First-principles data

We ran r²SCAN on diffusion of the pair of substitutional O and a vacancy on N sites along the (10-12) twin boundary in WC-type TaN (remark: not checked against measurements; not relaxed in its magnetic state) and found that its defect segregation energy, E_seg, from the TaN bulk to the boundary (negative for attraction) is -3.11 eV.